First-principles data

At the r2SCAN level, W4ReMo3Sn4 [Amm2] (-0.75% biaxial strain in the (100) plane) shows a longest Re–X distance (X = first-shell neighbor) of 3.177 angstrom and an out-of-plane strain ε_⊥ for the (100) orientation of 0.475 %. At the r2SCAN+rVV10 level, orthorhombic Mo2ReTe8V [Imm2, #44] shows a longest Re–X distance (X = first-shell neighbor) of 2.693 angstrom.